Calculated properties

At the RPBE at r2SCAN's lattice level, a complex of a substitutional C impurity at the O site and a substitutional Ga impurity at the Si site in quartz (SiO2) (space group P3_221, No. 154) (charge -1, C1 symmetry) shows a bond length r(C–Si) in the defect centre of 1.781 Å.

According to transition-state theory on CCSD(T)//PBE0-D3(BJ), the gas-phase reaction Ti(NHMe)(NMe2)3 → TiH(NMe2)3 + HN=CH2 (remark: not checked against measurements) has a log10 of the high-pressure-limit rate constant in s⁻¹ at 200 °C of -9.9, a log10 of the high-pressure-limit rate constant in s⁻¹ at 300 °C of -5.9 and a log10 of the high-pressure-limit rate constant in s⁻¹ at 400 °C of -3.1.

According to HSE06-D3(BJ)//r2SCAN+rVV10, the reaction Ru(EtCp)2 → C14H17Ru* + H* (by C-H scission; Ru(EtCp)2 = bis(ethylcyclopentadienyl)ruthenium) on a-WO3 surface (4.1 OH nm⁻²) representing the native oxide of tungsten (1.46 nm² cell) (remark: r2SCAN+rVV10 missed its lab check on barriers; a higher saddle may lie on the way; an unconfirmed saddle; its electronic state is in doubt; one patch of a glass that a learned potential made) has a transition-state energy relative to the separated reactants of 0.51 eV.

According to rev-vdW-DF2, the reaction RuO(tmm)* → RuO* + tmm* on Ru(0001) (tmm: trimethylenemethane) has a Ru–C distance in the transition state, breaking bond of 2.83 Å, a ν‡ (magnitude of the imaginary frequency, fixed slab) of 53 cm-1, a total net Bader charge of the adsorbed species in the TS geometry of -0.46 e and a ΔE_ZPE‡ for the forward reaction of 0.05 eV.

At the r2SCAN+rVV10 level, the reaction MoO2Cl2 → MoO2Cl* + Cl* at a full inhibitor layer of butanethiol (bound by BuSH → C4H9* + S* + ½ H2; 2.7 per nm²) on bare W(110) surface (1.48 nm² cell) (remark: not checked against measurements; the inhibitors move aside, over an unknown barrier) shows an adsorbed-product state energy with respect to the isolated reactants of -2.33 eV.

At the HSE06 level, a substitutional Sn impurity at the Hf site in monoclinic HfO2 (space group P2_1/c, No. 14) (net spin 1 μB at charge -1 and 0 μB at charge -2) (remark: one charge is never the lowest (negative U)) shows a mass-weighted lattice relaxation ΔQ between the -1 and -2 charge states of 1.99 amu^½ Å and a maximum atomic displacement between charge states -1 and -2 of 0.18 Å.

According to HSE06, interstitial O in a stack of monoclinic HfO2(001) between TiN(111) electrodes (3.5 Å inside the electrode from interface 1, 6.3×10¹³ per cm²) (remark: one site in one model; the defect moves or rebonds away from this site; only metastable here; only its sign was checked against measurements) has an electron injection barrier shift (positive = EWF increase) of 0.01 eV.

According to RPBE on rescaled PBEsol geometries, the step edge parallel to [1-10] between (110) terraces of NiAl (space group Pm-3m, No. 221) (unreconstructed, one layer high, from the vicinal (3 3 -1) surface with terraces 8.6 Å wide, lowest-energy edge termination in PBEsol at midway chemical potentials, whose least coordinated atom is Al with 7 neighbours, with 0.5 more Al atoms per period than the crystal and its terraces would have) (remark: the same calculation in r2SCAN+rVV10 missed its lab check) has a formation energy per step period at the center of the chemical potential range bounded by the pure elements of 485 meV, a step formation energy β per unit length (chemical potentials halfway between the elemental limits) of 117.7 meV/Å, a formation energy per step period at the chemical potential of elemental nickel of 807 meV and a formation energy per step period at the chemical potential of elemental aluminum of 163 meV.

According to HSE06, a substitutional fluorine impurity (F_O) in amorphous InGaZnO4 (at an O site originally bonded to Zn at 1.97 Å, In at 2.06 Å, In at 2.20 Å, In at 2.21 Å, Fermi level at the conduction band minimum, against ½F2 and ½O2) (remark: a learned potential made the glass; not checked against measurements; one site in one model) has a ΔE_f (charge +1) of -0.37 eV.

According to PBE0-D3(BJ)/SMD//B3LYP-D4, Ge–Si bond cleavage in Ge(SiH3)(OH)2-SiH3 (a cluster model of SiGe) by HF2⁻ in aqueous solution (no further explicit waters, etchant at 1 mol/L, associative path) (remark: this method missed its lab check; with so few waters the separated reactants lie too high, so the etchant seems too reactive) has a ΔG_RC relative to isolated reactants (T = 25 °C) of 2.6 kJ mol⁻¹, a ΔG of TS1 for Ge-F bond formation at 25 °C with respect to the separate reactants of 52.2 kJ mol⁻¹, a G_rel of the 1st intermediate (adduct, T = 25 °C, referenced to separated reactants) of 27.4 kJ mol⁻¹, a ΔG of TS2 vs. separated reactants (Ge–Si cleavage, 25 °C) of 120.0 kJ mol⁻¹, a Gibbs free energy of the second intermediate (bond cleaved, new group on the central atom) relative to the separated reactants at 25 °C of 111.4 kJ mol⁻¹ and a G(TS3, 2 H transfers) − ΣG(isolated reactants) at 25 °C of 108.4 kJ mol⁻¹.

According to HISS, V_O defect in the interface region of a-SiO2 on a-InGaZnO4 (2.2 Å into the amorphous InGaZnO4 from interface 2, total charge +1, reaction: H in the O vacancy → the vacancy + H on a nearby anion) (remark: one path at one site in one model; the products have a lower arrangement; not checked against measurements) has a reverse energy barrier of 1.26 eV and a reaction energy ΔE_r (E_FS − E_IS) of 0.25 eV.

According to PBE0-D3(BJ)/SMD//B3LYP-D4 with no outer waters, the conversion of singlet octahedral [AlF3(H2O)3] to singlet trigonal bipyramidal [AlF3(H2O)2] in aqueous solution (balanced by liquid water) (remark: not checked against measurements) has a standard Gibbs energy change (ΔG°, 25 °C) of -2.6 kJ mol⁻¹.

According to LDA, polar orthorhombic (Pca21) Hf0.5Zr0.5O2 with Ti on 6.25% of the cation sites ((111) film at -2% biaxial strain, one quasi-random Hf15Zr15Ti2O64 cell, single domain, axis 1 the long one and 3 along the polarization as counted from fluorite) (remark: not checked against measurements) has a piezoelectric modulus e33 of -2.11 C/m², a piezoelectric modulus e31 of -1.12 C/m², a piezoelectric modulus e32 of -1.76 C/m², a piezoelectric modulus e15 of -0.17 C/m² and a piezoelectric modulus e24 of 0.84 C/m².

At the ωB97M-V/C-PCM//B3LYP-D4 level, the aqueous cleavage of the Sn-N bond of Sn(OH)3-NHSn(OH)3 (a cluster model of the oxidised surface of a nitride of Sn) by acid hydrolysis with H3O⁺ (3 further explicit waters, etchant at 1 mol/L, hydrolysis) (remark: this method missed its lab check; rough, as its top isn't a saddle; the metal has fewer neighbors than in many solids, so may react far more easily than its film; the metal may hold too few waters; ωB97M-V's barriers on metals are below measured ones; forms with a further bridge, which can be much lower, were left out) shows a ΔG‡(25 °C, largest rise from reactants or any earlier minimum) of 53.0 kJ mol⁻¹ and a per-bond log10 TST rate (rate in s⁻¹) for 1 M etchant at T = 25 °C of 3.5.

According to transition-state theory on rev-vdW-DF2//r2SCAN+rVV10 (no better than guessing on published processes), the initial uptake of tricarbonyl(trimethylenemethane)ruthenium after the inhibitor trimethoxy(propyl)silane (100 Pa; a layer with a one-molecule gap in each cell wherever it stays) on bare Ru(0001) versus amorphous Ta2O5 with 4.7 OH per nm² (precursor at 10 Pa) (remark: this method missed its lab check on sticking probabilities; first steps on ideal surfaces, not a film's selectivity; one patch of a glass that a learned potential made; the slab has a lower form; this approach missed its lab check on selectivity; uptake on Ru(0001) may be too high; uptake on Ta2O5 may be too high) has a log10 uptake rate on Ru(0001) minus log10 uptake rate on Ta2O5 at 150 °C of 11.4.

According to r2SCAN on HSE06 geometries, a complex of a substitutional Au dopant and a substitutional B dopant in Si (charge +1, spin 1/2, about C3v symmetry, nucleus: Si with 4 Si at 2.35 to 2.38 Å, 6.2 Å from the atom with the most spin, mean of 3 alike) (remark: sensitive to the k-mesh) has an atomic spin population (Voronoi partitioning) of 0.025 electrons.

According to r2SCAN + SOC, Ca3Al2Ge2 (space group Immm, No. 71) (r2SCAN structure, axes a < b < c) has a product of bulk resistivity and electron mean free path for current along a, with constant mean free path of 23.2 ×10⁻¹⁶ Ω m², a ρ₀λ product along b (constant mean free path approximation) of 31.1 ×10⁻¹⁶ Ω m², a c-axis ρ₀λ figure of merit in the constant-mean-free-path approximation of 296 ×10⁻¹⁶ Ω m² and a ρ_0λ from the directionally averaged conductivity in the constant-mean-free-path approximation of 38.1 ×10⁻¹⁶ Ω m².

According to a collision-limit estimate on ωB97M-V//PBE0-D3(BJ), the gas-phase reaction W(vinyl)Cl5 → WCl5 + vinyl (remark: not checked against measurements; spin-orbit coupling is treated only roughly) has a common logarithm of an upper bound on the high-pressure-limit rate constant in s⁻¹ at 200 °C of 6.1, a common logarithm of an upper bound on the high-pressure-limit rate constant in s⁻¹ at 300 °C of 8.3 and a common logarithm of an upper bound on the high-pressure-limit rate constant in s⁻¹ at 400 °C of 9.8.

According to scalar-relativistic r2SCAN, the F–Na pair (neutral atoms, isolated) (lowest electronic state found, relative to the separate atoms) (remark: not checked against measurements) has an interaction energy at a separation of 0.8 Å of 58.62 eV, an interaction energy at a separation of 0.9 Å of 41.37 eV, an interaction energy at a separation of 1 Å of 27.03 eV, an interaction energy at a separation of 1.1 Å of 16.01 eV, an interaction energy at a separation of 1.2 Å of 7.986 eV and an interaction energy at a separation of 1.3 Å of 2.717 eV.

At the r2SCAN level, an In atom (bonded to 5 O; to 6 O without the defect; 3.67 Å from the defect) at an O vacancy (charge +2; the missing O was bonded to 1 In and 2 Zn; nearest metals Zn at 2.2 Å, Zn at 2.3 Å, In at 2.4 Å, Zn at 3.1 Å and In at 3.1 Å) in a-InGaZnO (In:Ga:Zn = 2:1:3) (remark: not checked against measurements; a learned potential made the glass; without the cell's charged background, about 0.2 eV higher per unit of positive charge; with the core hole its sign may differ) shows an initial-state chemical shift of the In 1s binding energy from its mean in the defect-free film of 0.33 eV and an initial-state contribution to the In 1s binding energy shift, referenced to the same atom with no defect present of 0.51 eV.

At the PBEsol level, ZnO (space group P6_3mc, No. 186) (wurtzite structure, in shear on (11-20) along [0001], other stresses relaxed) shows a Cauchy shear stress at 1.4% shear strain of 0.51 GPa, a Cauchy shear stress at 3.5% shear strain of 1.27 GPa, a Cauchy shear stress at 7% shear strain of 2.54 GPa, a Cauchy shear stress at 10.5% shear strain of 3.80 GPa, a Cauchy shear stress at 14% shear strain of 5.06 GPa and a Cauchy shear stress at 17.5% shear strain of 6.32 GPa.

At the r2SCAN-D4//ωB97X-D3(BJ) level, gaseous CuO (name: copper monoxide) (remark: not checked against measurements) shows a vertical ionization energy of 9.29 eV, an AEA of 1.75 eV and a vertical photodetachment energy of the anion of 1.70 eV.

At the LAK on r2SCAN geometries level, 3C-SiC:Al (F-43m, [Al] = 3.0×10²¹ cm⁻³, 6.25% of Si sites) (periodic array of neutral dopants, at the undoped r2SCAN lattice, no spin-orbit coupling) (remark: not checked against measurements) shows an rms hole–defect scattering matrix element of the dopant multiplied by supercell volume Ω, for q = 1.02 Å⁻¹ at 0.17 eV from the valence band maximum of 42 eV Å³.

According to r2SCAN+rVV10, Be-doped monoclinic ZrO2 (P21/c) with Be on 3.12% of cation sites and charge-compensating vacancies on 1.56% of O sites (clamped to the polar phase's (111) plane at +2% biaxial strain, in its own lowest orientation, one quasi-random Zr31BeO63 cell) (remark: not checked against measurements) has a calculated band gap (counting any defect levels) of 3.96 eV.

At the HSE06 + Boltzmann transport with a constant mean free path level, LiLaSn2 (space group Cmcm, No. 63) (r2SCAN structure, axes c < a < b) (remark: the same calculation in r2SCAN missed its lab check; so anisotropic that a polycrystal's value can lie far from the mean) shows an apparent carrier conc. n_Hall at 295 K (from magnitude of avg. R_H) of 0.399 ×10²² cm⁻³ and a 295 K Hall mobility per nm of MFP of 4.83 cm2/V·s.

At the BEEF-vdW on rescaled rev-vdW-DF2 geometries level, the Hf_Si defect 0.3 Å beneath the Ni/Si-terminated (111) surface of NiSi (axes b < a < c) (remark: the same calculation in rev-vdW-DF2 missed its lab check on pure metals) shows a substitutional energy of Hf at the Si site (μ_Hf and μ_Si from the pure solids) of -0.27 eV and a segregation energy relative to the equivalent site 4.9 Å below the surface (negative if this site is favored) of -0.71 eV.

According to r2SCAN+rVV10//rev-vdW-DF2, the reaction cyclo[CH(SiI)CHCHCHCH]* → (Cp)* + SiI* on Si-terminated IrSi(011) (axes b < a < c) (remark: not checked against measurements; an adsorbate has partly split) has an energy of reaction with all species adsorbed separately of 0.63 eV.

At the detailed balance with unit sticking on rev-vdW-DF2 level, Ti(CH3)2Cp2 adsorbed on Al-terminated Al3Ti(110) (remark: this method missed its lab check on binding energies; some starts fell apart, so it may be short-lived) shows a log10 of the rate constant for desorption in s⁻¹ at 200 °C of 11.1, a log10 of the rate constant for desorption in s⁻¹ at 300 °C of 12.1 and a log10 of the rate constant for desorption in s⁻¹ at 400 °C of 12.8.

According to r2SCAN-D4//ωB97X-D3(BJ), the gas-phase oxidative addition Ru(Me-amd)2(CO) + H2O → RuH(Me-amd)2(OH)(CO) (Me-amd: N,N'-dimethylacetamidinate) (remark: the same calculation in ωB97M-V missed its lab check on transition metals' reaction enthalpies) has a heat of reaction ΔH at 298 K of 4.0 kJ mol⁻¹.

At the r2SCAN+rVV10 level, wurtzite GaN with Li on 8.33% of the cation sites and Nb on 8.33% of the cation sites (stress-free, one quasi-random Ga40Li4Nb4N48 cell, lowest unconstrained path found for polarization reversal in 48 formula units) shows an average volume per cation in the transition-state structure of 23.47 Å3, a c/a at the transition state of 1.599 and a calculated band gap (at the transition state) of 1.22 eV.

At the a mean-field microkinetic model on rev-vdW-DF2 (worse than guessing on published processes) level, thermal Rh ALD on Rh(111) using Rh(EtCp)(chd) and NH3 (doses: 10 Pa for 2 s then 100 Pa for 10 s, with 5 s purges, chd: 1,3-cyclohexadiene) (remark: this model missed its lab check; the model has no sink for the precursor's carbon, so any that stays limits growth; no growth of Rh, with solid C favoured; that may be false, as this functional puts deposition too far uphill) shows a net growth per cycle of rhodium at a deposition temperature of 100 °C of 0.00 atoms/nm², a net growth per cycle of rhodium at a deposition temperature of 200 °C of 0.00 atoms/nm² and a net growth per cycle of rhodium at a deposition temperature of 300 °C of 0.00 atoms/nm².

According to HSE06 on r2SCAN geometries, an In atom (bonded to 5 O and 1 H; to 5 O without the defect; 2.14 Å from the defect) at interstitial H (charge -1; as H on metal; nearest metals Ga at 1.6 Å, In at 2.1 Å, Ga at 2.9 Å, Ga at 3.3 Å and Ga at 3.7 Å) in a-InGaZnO (In:Ga:Zn = 2:1:1) (remark: such values missed their lab check, which had only other elements; a learned potential made the glass; usually not the lowest form at this charge; includes a lasting rearrangement of the glass) has an indium-115 quadrupolar coupling C_Q of -198 MHz.